Calculated properties

GGA-PBEsol predicts that TiFe6Ge4Si2 (P6/mmm, #191) (remark: doubtful) has a mean density of states in a window of roughly ±0.4 eV centred on E_F of 0.935 states/eV per atom and a largest atomic spin magnetic moment of 1.407 μB.
r²SCAN gives Nb9S8 (P1, #1) a theoretical density of 5.861 g cm⁻³, a mean nearest-neighbour (NN) spacing of 2.517 angstrom, a cell parameter a of 6.780 angstrom, a lattice constant b of 6.946 angstrom, a lattice constant c of 6.992 angstrom and a mean first-shell distance at the Nb site of 2.696 angstrom.
GGA-PBEsol predicts that CoPd (Pmma) (+3% biaxial strain in the (001) plane) has a maximum distance from Co to its first-shell neighbors of 2.716 angstrom and an ε_⊥ (normal to the (001) plane) of -2.552 %.
HSE predicts that Ni3Au3Ga2 (Pmmm, #47) has a heat of formation of -0.17 eV per atom.
GGA-PBEsol predicts that TaMoC2 (P-6m2, #187) has a heat of formation of -0.25 eV per atom.
GGA-PBEsol gives Hg2Cd3Se4Te (Imm2, #44) (biaxially strained by +2% in the (100) plane, cell otherwise fixed) a strain-induced change in total energy of 7.307 meV/atom and a mean in-plane stress σ_∥ (positive = tensile) of 2.032 GPa.
r²SCAN predicts that KAgO2 (Cmcm) has a cell parameter a of 4.146 angstrom, a lattice constant b of 12.15 angstrom, a lattice constant c of 5.920 angstrom, a theoretical density of 3.984 g cm⁻³ and a mean nearest-neighbour (NN) spacing of 2.166 angstrom.
PET-OMat-S (machine-learned potential) predicts that Si6Sn5 (C2/c) has a V/N of 22.4 Å^3/atom.
HSE predicts that MnPt3O6 (Cmmm, #65) (remark: not the ground state) has a V/N of 11.3 Å^3/atom.
HSE gives GdAuOSe (P4/nmm, #129) a total magnetic moment per atom of 1.75 μB per atom.
HSE predicts that NiPdZn10 (Imm2, #44) has a mean density of states in a window of roughly ±0.4 eV centred on E_F of 0.240 states/eV per atom.
PET-OMAD-S (machine-learned potential) gives Pb4CdTe5 (I4/mmm, #139) (remark: without LO-TO splitting) a top zone-centre optical mode of 119 cm-1.